With DFT-HSE06, we obtain for Sr replacing Ba (Sr_Ba) in BaTa4O6 (#123) (1 of 4 replaced) a near-Fermi-level density of states (DOS, window half-width ≈ 0.4 eV) of 0.141 states/eV per atom.

Calculations on a neutral O vacancy (V_O) (site 3 of 3) in SrPdPO5 (#15) (cell size N_atoms = 32) with DFT (LDA) yield a near-Fermi-level density of states (DOS, window half-width ≈ 0.4 eV) of 0.315 states/eV per atom.

Calculations on Ag5In3 (#65) with DFT-PBEsol yield a near-Fermi-level density of states (DOS, window half-width ≈ 0.4 eV) of 0.307 states/eV per atom.

With DFT-HSE06, we obtain for copper indium ditelluride (#160) a near-Fermi-level density of states (DOS, window half-width ≈ 0.4 eV) of 0.049 states/eV per atom.

Calculations on Sn substituting for Mg in hcp Mg (P63/mmc) (1 in 36) with DFT (LDA) yield a near-Fermi-level density of states (DOS, window half-width ≈ 0.4 eV) of 0.338 states/eV per atom.

With HSEsol, we obtain for Li substituting for Cu (site 1 of 2) in NiCu6Zn (P4/mmm) (1 in 24) a near-Fermi-level density of states (DOS, window half-width ≈ 0.4 eV) of 0.252 states/eV per atom.

With DFT-PBEsol, we obtain for Hf2ZrNi4Si4 (Immm) a near-Fermi-level density of states (DOS, window half-width ≈ 0.4 eV) of 0.376 states/eV per atom, a G_Hill of 120.2 GPa, a VRH-averaged elastic modulus E of 297.4 GPa, a ν (Hill average) of 0.237, a polycrystalline P-wave velocity of 6.325 km s⁻¹ and an aggregate shear-wave velocity V_S of 3.713 km s⁻¹.

With DFT (LDA), we obtain for iridium(IV) oxide (#205) a near-Fermi-level density of states (DOS, window half-width ≈ 0.4 eV) of 0.617 states/eV per atom.

With r²SCAN+SOC, we obtain for neutral In on the Sc site (In_Sc) in ScCo2In (#123) (cell size N_atoms = 32) a near-Fermi-level density of states (DOS, window half-width ≈ 0.4 eV) of 0.478 states/eV per atom.

Calculations on Zr5Ti4Ir4 (#87) with MS1 yield a near-Fermi-level density of states (DOS, window half-width ≈ 0.4 eV) of 0.905 states/eV per atom.

With DFT-r2SCAN, we obtain for C replacing N (C_N) in antiperovskite La3InN (#221) (25% C substitution) a near-Fermi-level density of states (DOS, window half-width ≈ 0.4 eV) of 0.472 states/eV per atom.

Calculations on YCu4Ga2 (#139) with DFT (LDA) yield a near-Fermi-level density of states (DOS, window half-width ≈ 0.4 eV) of 0.329 states/eV per atom.

Calculations on W replacing Hf (W_Hf) in Hf2ZrTaSi2 (#42) (1 of 12 replaced) with DFT-PBEsol yield a near-Fermi-level density of states (DOS, window half-width ≈ 0.4 eV) of 0.466 states/eV per atom.

With DFT-HSE06, we obtain for ZrTaAlC (#186) a near-Fermi-level density of states (DOS, window half-width ≈ 0.4 eV) of 0.261 states/eV per atom, a G_Hill of 123.3 GPa, a VRH-averaged elastic modulus E of 298.2 GPa, a single-crystal elastic constant C11 of 339.9 GPa, a single-crystal elastic constant C12 of 83.63 GPa and a single-crystal elastic constant C13 of 102.7 GPa.

With DFT-r2SCAN, we obtain for Ga replacing Pb (Ga_Pb) in MgRuPb2O6 (#12) (1 of 6 replaced) a near-Fermi-level density of states (DOS, window half-width ≈ 0.4 eV) of 0.178 states/eV per atom, a spin polarisation near the Fermi level of 31.96 %, a net μ_spin per cell of 7 Bohr magnetons and a maximum site-projected spin moment of 1.564 Bohr magnetons.

Calculations on a neutral Si-on-Cu antisite (site 2 of 3) in Sr2NiCu3Si2 (P3m1) (32-atom cell) with DFT-HSE06 yield a near-Fermi-level density of states (DOS, window half-width ≈ 0.4 eV) of 0.289 states/eV per atom.

Calculations on neutral vanadium on the Ti site (site 4 of 4) in Ti4TaV3Si8 (#25) (cell size N_atoms = 32) with DFT-HSE06 yield a near-Fermi-level density of states (DOS, window half-width ≈ 0.4 eV) of 0.422 states/eV per atom.

Calculations on PdAu2Cu2Zn2 (#12) with r²SCAN+SOC yield a near-Fermi-level density of states (DOS, window half-width ≈ 0.4 eV) of 0.294 states/eV per atom.

Calculations on a neutral Ge vacancy (V_Ge) in Pd2Ni3GeSi3 (#38) (cell size N_atoms = 36) with HISS yield a near-Fermi-level density of states (DOS, window half-width ≈ 0.4 eV) of 0.260 states/eV per atom.

Calculations on In replacing vanadium (In_V) in vanadium(II) sulfide (#187) (1 of 18 replaced) with DFT-HSE06 (remark: doubtful: the cell isn't fully relaxed) yield a near-Fermi-level density of states (DOS, window half-width ≈ 0.4 eV) of 0.497 states/eV per atom.

With DFT-r2SCAN, we obtain for Cu replacing Ni (Cu_Ni) in IrRhNi2Al4 (#123) (1 of 8 replaced) a near-Fermi-level density of states (DOS, window half-width ≈ 0.4 eV) of 0.370 states/eV per atom.

Calculations on neutral Al on the W site (Al_W) (14-fold site) in Nb5W4Al (#123) (cell size N_atoms = 40) with DFT-HSE06 yield a near-Fermi-level density of states (DOS, window half-width ≈ 0.4 eV) of 0.511 states/eV per atom.

Calculations on Sc substituting for Ti in L12 TiPd3 (Pm-3m) (1 in 8) with DFT-r2SCAN (remark: doubtful: the k-mesh, or the interpolation on it, may be too coarse) yield a near-Fermi-level density of states (DOS, window half-width ≈ 0.4 eV) of 0.275 states/eV per atom.

With BEEF-vdW, we obtain for a neutral Co vacancy (Vac_Co) in V6RhCo (#200) (cell size N_atoms = 32) a near-Fermi-level density of states (DOS, window half-width ≈ 0.4 eV) of 1.147 states/eV per atom.

Calculations on Co replacing Mn (Co_Mn) in θ-manganese mononitride (1 of 16 replaced) with BEEF-vdW yield a near-Fermi-level density of states (DOS, window half-width ≈ 0.4 eV) of 0.434 states/eV per atom, a spin polarisation near the Fermi level of 6.07 %, a net μ_spin per cell of 1.77 Bohr magnetons and a maximum site-projected spin moment of 3.271 Bohr magnetons.

With revTPSS, we obtain for Cu3NiTe4 (#215) a near-Fermi-level density of states (DOS, window half-width ≈ 0.4 eV) of 0.719 states/eV per atom.

With DFT-HSE06, we obtain for Sc replacing Ta (Sc_Ta) in TaW4Mo (#11) (1 of 4 replaced) a near-Fermi-level density of states (DOS, window half-width ≈ 0.4 eV) of 0.362 states/eV per atom.

Calculations on W4Mn3Cr5Ge2Si2 (#42) with HSEsol yield a near-Fermi-level density of states (DOS, window half-width ≈ 0.4 eV) of 0.377 states/eV per atom, a spin polarisation near the Fermi level of 10.07 % and a maximum site-projected spin moment of 3.456 Bohr magnetons.

Calculations on Ta2WTeS5 (Cm) with rev-vdW-DF2 yield a near-Fermi-level density of states (DOS, window half-width ≈ 0.4 eV) of 0.282 states/eV per atom.

Calculations on HfTi2NbN4 (#99) with DFT-PBEsol yield a near-Fermi-level density of states (DOS, window half-width ≈ 0.4 eV) of 0.404 states/eV per atom.

With r²SCAN+D3(BJ)-ATM, we obtain for WC-type molybdenum mononitride a near-Fermi-level density of states (DOS, window half-width ≈ 0.4 eV) of 0.550 states/eV per atom.

With DFT-HSE06, we obtain for AgBi2SbTe4 (#139) a near-Fermi-level density of states (DOS, window half-width ≈ 0.4 eV) of 0.392 states/eV per atom.